DFT results

α-cristobalite SiO2(101) surface with a single-silanol density of 4.9 nm⁻², reaction O-MoCl4* + iPrOH → O-MoCl3(OiPr)* + HCl (co-reactant's ligand exchange; following O-H* + MoCl5 → O-MoCl4* + HCl; the grafted Mo is bonded to one O of the surface), 1.63 nm² cell / HSE06-D3(BJ)//r2SCAN+rVV10 (remark: r2SCAN+rVV10 missed its lab check on barriers) / energy barrier measured from the adsorbed state 0.89 eV / apparent barrier referenced to separated reactants -0.21 eV / reverse activation energy from the adsorbed products 0.02 eV / max(Ej − Ei) over all states i and later states j of the reaction path, including the desorbed state 1.21 eV
Si(111) with one F on each top Si atom, etch step (*Si)3Si• + CH3F(g) → (*Si)3SiF + CH3(g) (the dangling bond taking F from CH3F), 1.15 nm² cell / RPBE//r2SCAN+rVV10 (remark: r2SCAN+rVV10 missed its lab check on barriers; its electronic state is in doubt; semilocal DFT tends to lower or remove radicals' barriers) / energy barrier from the adsorbed state 0.60 eV / energy of the TS referenced to the separated reactants 0.67 eV / reverse activation energy from the adsorbed products 1.26 eV / largest cumulative energy rise from any state to a later one on the reaction and desorption pathway 0.67 eV